DFT results

When the reaction SiCl3* → SiCl2* + Cl* (further dissociation; following Si2Cl6 → SiCl3* + SiCl3*; the grafted Si is bonded to one Ge of the surface; SiCl3 = trichlorosilyl) on bare p(2×2) reconstruction of Ge(100), dimers buckled (1.28 nm² cell) is calculated with r2SCAN+rVV10 (remark: the saddle may be that of another motion), the zero-point correction to the activation barrier is -0.03 eV.
When the reaction N-H* + MnCp2 → N-Mn(C5H5)* + CpH (first ligand exchange) on β-Si$_3$N$_4$(0001) surface with 6.0 NH$_2$/nm² and 6.0 NH/nm² (1.50 nm² cell) is calculated with r2SCAN+rVV10, the zero-point energy correction to the activation energy from the adsorbed state is -0.14 eV, the change in the transition-state energy on including ZPE, versus separated reactants is -0.11 eV and the zero-point vibrational energy (ZPVE) correction to the reaction energy between separated reactants and separated products is -0.04 eV.
When the reaction Si-H* + SiH3(NiPr2) → Si-NiPr2* + SiH4 (ligand's swap with surface hydrogen) on (2×1) dimer reconstruction of silicon (100) bearing one chemisorbed hydrogen atom on each dimer atom (1.18 nm² cell) is calculated with r2SCAN+rVV10, the zero-point energy correction to the activation barrier from the adsorbed state is -0.03 eV, the vibrational zero-point contribution to the saddle-point energy relative to the reactants at infinite separation is -0.03 eV, the change in zero-point energy upon adsorption, before any reaction is 0.01 eV and the change in zero-point energy from isolated reactants to isolated products is -0.07 eV.
When the reaction O-H* + O-SiMe(OMe)2* → (O)2SiMe(OMe)* + MeOH (later ligand exchange; following O-H* + SiMe(OMe)3 → O-SiMe(OMe)2* + MeOH; the grafted Si is bonded to one O of the surface) on amorphous SiO2 with 4.1 OH per nm² (1.45 nm² cell) is calculated with r2SCAN+rVV10 (remark: one patch of a glass that a learned potential made), the zero-point correction to the activation barrier is -0.13 eV and the zero-point energy correction to ΔE, products separated is -0.05 eV.
When the etch step CF4(g) → CF3 (on 1 O) + F (on 1 W) (CF4 breaking its C-F bond) on bare m-WO$_3$(001) surface (1.08 nm² cell) is calculated with r2SCAN+rVV10, the zero-point correction to the activation barrier from the adsorbed state is -0.01 eV, the difference in zero-point vibrational energy between the transition state and the separated reactants is 0.01 eV, the ZPE correction to E$_{ads}$ before reaction is 0.02 eV and the difference in zero-point vibrational energy between the product and the separated reactants is 0.03 eV.
When the reaction NH2N(CH3)2(g) → NH2* + N(CH3)2* (dissociative adsorption; NH2 goes to the N atom and N(CH3)2 to the Al atom) at two top atoms that face each other across a trough (bare Al and bare N) on bare (10$\bar{1}$0) face of AlN (1.23 nm² cell) is calculated with r2SCAN+rVV10, the zero-point energy correction to the activation barrier from the adsorbed state is -0.17 eV, the vibrational zero-point contribution to the saddle-point energy relative to the reactants at infinite separation is -0.07 eV, the change in zero-point energy upon adsorption, before any reaction is 0.10 eV and the zero-point correction to the overall reaction energy from separated reactants to product is -0.05 eV.
We ran r2SCAN+rVV10 on the etch step H(g) → H (on its neighbour C), with the surface's C-C parted (the first reaction of H• near the C-C back bond of (*C)2(*CF)CF) on diamond(100)(2×1) with each dimer atom capped by one F (1.01 nm² cell) and found that its zero-point correction to the activation barrier from the adsorbed state is 0.09 eV, its difference in zero-point vibrational energy between the transition state and the separated reactants is 0.11 eV, its ZPE correction to E$_{ads}$ before reaction is 0.02 eV and its difference in zero-point vibrational energy between the product and the separated reactants is 0.30 eV.
We ran r2SCAN+rVV10 on the reaction O-Sn(OMe)3* + H2O → O-Sn(OH)(OMe)2* + MeOH (co-reactant's ligand exchange; following O-H* + Sn(OMe)4 → O-Sn(OMe)3* + MeOH; the grafted Sn is bonded to two O of the surface) on bixbyite-structure In$_2$O$_3$(111) surface hydroxylated with 3.4 bridge-bonded OH per nm² (1.78 nm² cell) and found that its zero-point energy correction to the activation energy from the adsorbed state is -0.05 eV, its change in the transition-state energy on including ZPE, versus separated reactants is 0.04 eV, its ZPE(adsorbed state before reaction) − ZPE(separated reactants) is 0.09 eV and its zero-point vibrational energy (ZPVE) correction to the reaction energy between separated reactants and separated products is 0.04 eV.
We ran r2SCAN+rVV10 on the reaction O-H* + O-In(OH)2* → (O)2In(OH)* + H2O (condensation; following O-H* + InMe3 → O-InMe2* + CH4 and then O-InMe2* + H2O → O-InMe(OH)* + CH4 and then O-InMe(OH)* + H2O → O-In(OH)2* + CH4; the grafted In is bonded to one O and two OH of the surface) on hydroxylated α-Al2O3(0001), with 15.3 bridging OH per nm² (1.37 nm² cell) and found that its zero-point correction to the activation barrier is -0.10 eV and its zero-point energy correction to ΔE, products separated is -0.10 eV.
We ran r2SCAN+rVV10 on the reaction O-Zr(NEtMe)3* + H2O → O-Zr(NEtMe)2(OH)* + HNEtMe (co-reactant's ligand exchange; following O-H* + Zr(NEtMe)4 → O-Zr(NEtMe)3* + HNEtMe; the grafted Zr is bonded to one O and one OH of the surface) on a-Ta$_2$O$_5$ with 4.7 OH/nm² (1.27 nm² cell) (remark: one patch of a glass that a learned potential made; other bonds change too; the saddle covers only a later part of the step) and found that its ZPE correction to E$_a$ (initial state of the path as reference) is -0.08 eV and its change in the transition-state energy on including ZPE, versus separated reactants is 0.12 eV.
We ran r2SCAN+rVV10 on the reaction O-H* + Si2Cl6 → O-Si(SiCl3)Cl2* + HCl (first ligand exchange; SiCl3 = trichlorosilyl) on GaAs(110) with full OH coverage of the surface Ga sites and full H coverage of the surface As sites (one per site) (1.35 nm² cell) and found that its zero-point energy correction to the activation energy from the adsorbed state is -0.14 eV, its change in the transition-state energy on including ZPE, versus separated reactants is 0.04 eV, its ZPE(adsorbed state before reaction) − ZPE(separated reactants) is 0.05 eV and its zero-point vibrational energy (ZPVE) correction to the reaction energy between separated reactants and separated products is -0.09 eV.
We ran r2SCAN+rVV10 on the reaction O-SnMe3* + H2O → O-SnMe2(OH)* + CH4 (co-reactant's ligand exchange; following O-H* + SnMe4 → O-SnMe3* + CH4; the grafted Sn is bonded to one O of the surface) on hydroxylated (0001) surface of wurtzite-type ZnO, bearing 5.6 bridging OH groups per square nanometre (1.08 nm² cell) (remark: the polar slab has an unscreened field; the saddle covers only a later part of the step) and found that its zero-point energy correction to the activation energy from the adsorbed state is -0.12 eV and its change in the transition-state energy on including ZPE, versus separated reactants is 0.03 eV.